Computed values

Mo substituting for Ni at the Σ3 (112)[1-10] symmetric tilt grain boundary in CsCl-type NiAl, substituting on the most compressed Ni site, one solute atom per 0.80 nm² / r2SCAN (remark: not checked against measurements) / segregation energy from a substitutional site in bulk NiAl (negative if bound): 0.07 eV